Computed values

Compound; Method; Remark; Thermodynamic energy threshold E_thr at 0 K [eV]
gas-phase negative ion formation via e⁻ + MoF2Cl3 → MoF2Cl2⁻ + Cl; PBE0-D3(BJ)//ωB97X-D3(BJ); not checked against measurements; -0.20